4H-zinc sulfide, started as P63mc (form 2)
functional: MACE-MPA-0+D3(BJ) (machine-learned potential)
energy relative to the P63mc (form 1) structure: 2.95 meV/atom